DFT results

We ran r²SCAN+rVV10 on Pt(001) bonded to diamond-structured C(110) and found that its interfacial distance is 1.77 Å.

When the orthorhombic NiSi(001)/hexagonal BaAgSb(10-10) contact is calculated with r²SCAN+rVV10 with HSE06 band edges (remark: this method failed a lab check: a barrier's change between two metals on one substrate), the n-type barrier height is 0.63 eV and the p-type barrier height is -0.28 eV.